DFT results

IrAg2F6 (P-31m, no. 162); LAK; density of states within about 0.4 eV of the Fermi level: 0.405 states/eV per atom; spin polarisation near the Fermi level: -87.26 %; largest spin moment on one atom: 0.674 μB
CrV2S4 (P-1), P substituting for S (5-fold site), 1 in 16; DFT-PBEsol; density of states within about 0.4 eV of the Fermi level: 0.604 states/eV per atom; net spin moment of the cell: 0.018 μB; largest spin moment on one atom: 2.100 μB
InIrY4 (F-43m, no. 216); HSE12s; density of states within about 0.4 eV of the Fermi level: 0.670 states/eV per atom
Zr2Ni2Ge3 (Cmcm, no. 63); DFT-HSE06; density of states within about 0.4 eV of the Fermi level: 0.311 states/eV per atom
Zr5C3Sn2 (P-1, no. 2), neutral vacancy on the Zr sublattice (site 2 of 3), 30 atoms/cell; r2SCAN+SOC; density of states within about 0.4 eV of the Fermi level: 0.320 states/eV per atom
V6PdPtSi4 (Pm, no. 6); DFT-r2SCAN; density of states within about 0.4 eV of the Fermi level: 0.659 states/eV per atom
TaZrCrC3 (Imm2, no. 44), Cl substituting for C (site 3 of 3), sublattice concentration 1/15; DFT-PBEsol; density of states within about 0.4 eV of the Fermi level: 0.419 states/eV per atom; spin polarisation near the Fermi level: 22.95 %; net spin moment of the cell: 7.496 μB; largest spin moment on one atom: 1.832 μB
Al3Zr2Hf2 (P6/mmm, no. 191), Nb substituting for Zr, sublattice concentration 1/12; DFT-PBEsol; density of states within about 0.4 eV of the Fermi level: 0.591 states/eV per atom
V2LaSi2C (P4/mmm, no. 123); HSEsol; density of states within about 0.4 eV of the Fermi level: 0.393 states/eV per atom
AlRh3 (P4/mbm, no. 127), Cd substituting for Al, sublattice concentration 1/8; HISS; density of states within about 0.4 eV of the Fermi level: 0.507 states/eV per atom
Sc3InS (R-3m), Bi substituting for In, 1 in 7; DFT-HSE06; density of states within about 0.4 eV of the Fermi level: 0.600 states/eV per atom
Cu3AsS4 (P-43m, no. 215), Pd substituting for As, sublattice concentration 1/4; optB88-vdW; density of states within about 0.4 eV of the Fermi level: 0.483 states/eV per atom
Pd5Se8 (I-4m2, no. 119), neutral vacancy on the Se sublattice (3-fold site), 26 atoms/cell; HSEsol; density of states within about 0.4 eV of the Fermi level: 0.283 states/eV per atom
BiCuPd14 (Amm2, no. 38), neutral Cu-on-Pd antisite (site 1 of 7), 32 atoms/cell; AM05; density of states within about 0.4 eV of the Fermi level: 1.311 states/eV per atom
NbFeBa2O6 (P4/mmm, no. 123), Ta substituting for Nb, sublattice concentration 1/4; DFT-HSE06 (remark: not the ground state); density of states within about 0.4 eV of the Fermi level: 0.016 states/eV per atom; net spin moment of the cell: 19.99 μB; largest spin moment on one atom: 4.190 μB
BiNiAu (F-43m, no. 216), Ag substituting for Ni, sublattice concentration 1/8; MVS; density of states within about 0.4 eV of the Fermi level: 0.493 states/eV per atom
ordered Sn0.0625Ge0.6875Si0.25 (P1, no. 1), neutral vacancy on the Si sublattice (site 1 of 4), 32 atoms/cell; DFT-PBEsol; density of states within about 0.4 eV of the Fermi level: 0.168 states/eV per atom
MgLaNi2P2 (P-3m1), Al substituting for Mg, 1 in 4; r2SCAN+SOC; density of states within about 0.4 eV of the Fermi level: 0.393 states/eV per atom
CrAlLa6O2 (Fm-3m, no. 225); DFT-r2SCAN (remark: doubtful: two programs disagree under PBEsol); density of states within about 0.4 eV of the Fermi level: 0.837 states/eV per atom; Young's modulus (Hill average): 85.28 GPa; largest spin moment on one atom: 4.063 μB; energy of mixing from La3AlO and La3CrO in the Pm-3m structure: 13.68 meV/atom; Poisson's ratio (Hill average): 0.280; longitudinal speed of sound in a polycrystal: 4.239 km/s
D019 SnTi3 (P63/mmc, no. 194), As substituting for Sn, sublattice concentration 1/6; r2SCAN+SOC; density of states within about 0.4 eV of the Fermi level: 1.095 states/eV per atom
HfPd6Zn5 (Cmmm); DFT-HSE06; density of states within about 0.4 eV of the Fermi level: 0.246 states/eV per atom
Nb2Hf2C3 (P-1, no. 2), neutral Hf self-interstitial, 35 atoms/cell; r2SCAN+SOC; density of states within about 0.4 eV of the Fermi level: 0.322 states/eV per atom
TiZr3HfN5 (I4mm, no. 107), O substituting for N (next to 1 Hf, 1 Ti and 4 Zr), 20% O doping; DFT-r2SCAN; density of states within about 0.4 eV of the Fermi level: 0.364 states/eV per atom
CuCo (P3m1, no. 156); DFT (LDA); density of states within about 0.4 eV of the Fermi level: 0.917 states/eV per atom; spin polarisation near the Fermi level: -42.84 %; largest spin moment on one atom: 1.479 μB
AlNb2C MAX phase, Re substituting for Al, sublattice concentration 1/8; HSE12s; density of states within about 0.4 eV of the Fermi level: 0.356 states/eV per atom
Ru2SrGeAs (I4mm, no. 107); TM; density of states within about 0.4 eV of the Fermi level: 0.501 states/eV per atom
Nb2Zr3CN4 (Cm, no. 8), Ti substituting for Nb (next to 3 C and 3 N), sublattice concentration 1/6; DFT (LDA); density of states within about 0.4 eV of the Fermi level: 0.349 states/eV per atom
FeCoGaSi (F-43m); MS1; density of states within about 0.4 eV of the Fermi level: 0.583 states/eV per atom
Cu3Ag2 (P42/m, no. 84), neutral vacancy on the Ag sublattice, 30 atoms/cell; DFT-HSE06; density of states within about 0.4 eV of the Fermi level: 0.237 states/eV per atom
NaOsO3 (Pnma), (100) surface, 5.4 Å film; DFT-HSE06; density of states within about 0.4 eV of the Fermi level: 0.361 states/eV per atom
6H-FeBaO3 (P63/mmc, no. 194); DFT-HSE06; density of states within about 0.4 eV of the Fermi level: 0.151 states/eV per atom; spin polarisation near the Fermi level: 96.91 %; largest spin moment on one atom: 4.074 μB
HfZrNbS6, sheet; SG4; density of states within about 0.4 eV of the Fermi level: 0.457 states/eV per atom